First-principles data

Compound & Functional & Remark & Contact potential across the interface [eV] \\
\hline
P21/c Co2Al9(101) on P6422 TaSi2(0001) & r2SCAN+rVV10 & the work of separation and contact potential missed their lab checks & 0.06 \\
Cmcm TiSi2(010) on Cmcm NbB(010) & r2SCAN+rVV10 & the work of separation and contact potential missed their lab checks & 0.82 \\
Im-3m W(110) on top of P-62m Pd2Si(10-10) & r2SCAN+rVV10 & the work of separation and contact potential missed their lab checks & 0.03 \\
Fm-3m NbC(100) on top of Cmcm ZrSi2(010) & r2SCAN+rVV10 & the work of separation missed its lab check & -0.49 \\
P2_1/c Co2Al9(101) on top of Pbcn W2C(101) & r2SCAN+rVV10 & the work of separation and contact potential missed their lab checks & -0.07 \\
P-62m TaN(11-20) on P63/mmc Mg(0001) & r2SCAN+rVV10 & - & 1.20 \\
I4_1/amd Sn(100) on top of P-42_1c Pd4Se(100) & r2SCAN+rVV10 & the work of separation and contact potential missed their lab checks & -0.93 \\
P4/mbm Nb3B2(110) on Pm-3m NbRh3(110) & r2SCAN+rVV10 & the work of separation and contact potential missed their lab checks & -0.56 \\
P-62m TaN(11-20) on top of Fm-3m TiN(100) & r2SCAN+rVV10 & - & 2.34 \\
P41212 Ti5Si4(001) on P63/mmc AuSn(10-11) & r2SCAN+rVV10 & the work of separation and contact potential missed their lab checks & -0.77 \\
Fd-3m YIr2(111) on top of P6_3/mmc PdTe(0001) & r2SCAN+rVV10 & the work of separation and contact potential missed their lab checks & -0.87 \\
P4_2/mnm Ti2N(210) on top of Fd-3m LaRu2(111) & r2SCAN+rVV10 & the work of separation and contact potential missed their lab checks & 1.06 \\
P-62m TaN(11-20) on I4/m Nb5Te4(110) & r2SCAN+rVV10 & - & 1.20 \\
P6/mmm TaB2(10-12) on P63/mmc AuSn(10-11) & r2SCAN+rVV10 & the work of separation and contact potential missed their lab checks & -0.36 \\
P-62m TaN(11-20) on Im-3m Na(100) & r2SCAN+rVV10 & - & 2.42 \\